## amorphous HfO$_{2}$ sandwiched between TiN(001) electrodes with 5.2 additional O atoms/nm², Hf atom (bonded to 7 O at 2.07 to 2.24 Å and 1 N at 2.73 Å; bonded to the added O; 2.6 Å into the amorphous HfO2 from the electrode's outer plane) at interstitial O (1.8 Å into the amorphous HfO2 from the electrode's outer plane) in a stack
r2SCAN ΔSCF results
remark: atoms' shifts narrowly missed their lab check; one small model of the interface; the stack has a lower, rebuilt form; includes a wider rearrangement of the stack; atoms move off their sites; the oxide's binding energies are probably too high
Hf 4f BE shift vs. HfF$_{4}$(g) (solid from E$_{F}$, gas from E$_{vac}$): -9.02 eV

## monoclinic HfO2(010) between Pt(111) electrodes, Hf atom (bonded to 5 O at 2.06 to 2.25 Å and 2 Pt at 2.72 to 3.27 Å; 2.5 Å into the monoclinic HfO2(010) from the electrode's outer plane) in a stack
PBEsol ΔSCF on r2SCAN geometries results
remark: atoms' shifts narrowly missed their lab check; one small model of the interface; the oxide's binding energies are probably too high
Hf 4f BE shift vs. HfF$_{4}$(g) (solid from E$_{F}$, gas from E$_{vac}$): -8.99 eV